When an O atom (bonded to 2 In, 1 Ga and 1 Zn at 1.87 to 2.39 Å) in low-density a-InGaZnO4 model with ρ = 5.24 g·cm⁻³ (defect-free, quenched sample 6) is calculated with r2SCAN (remark: such values missed their lab check; a learned potential made the glass), the ¹⁷O quadrupolar coupling constant C_Q is -3.69 MHz and the EFG asymmetry parameter η is 0.53.